half-Heusler lithium zinc phosphide was studied in r2SCAN+rVV10, where its shear modulus equals 58 GPa and its Young's modulus equals 138 GPa.
Within r2SCAN+rVV10, Eu7Er8YTe16 (R-3m) is found to have a shear modulus of 32 GPa and a Young's modulus of 81 GPa.